Formula  Space group  Case  Method  Remark  Result
Zr3IrAu2Zn3  P-62m  on the lattice of Zr3IrNi2Zn3  BEEF-vdW  -  calculated band gap 0.00 eV
HgCd2STe2  I-4m2  -  hybrid DFT (HSE06)  -  calculated band gap 0.78 eV
InRh2Mg  Fm-3m  -  CHGNet 0.3.0 (machine-learned potential)  -  average volume per atom 16.1 Å³/atom
KRhS2  P-3m1  -  AM05  without LO-TO splitting  highest Γ-point phonon frequency 324 cm⁻¹
HfTi2SiC4  P3m1  +1.6% biaxial strain in the (0001) plane, other dimensions held  DFT (PBEsol)  -  elastic strain energy 8.039 meV per atom; half-trace of the in-plane stress tensor (compression negative) 6.090 GPa
KNO3 (potassium nitrate)  R32  -  DFT (LDA)  -  calculated Eg^dir 3.218 eV
CoRhYP2  I-4m2  same cell size and shape as CaRhCoP2  DFT (r2SCAN)  without LO-TO splitting  highest Γ-point phonon frequency 390 cm⁻¹
CaSr3Se8  P2  -  DFT (r2SCAN)  doubtful  average electron effective mass 0.19 m_0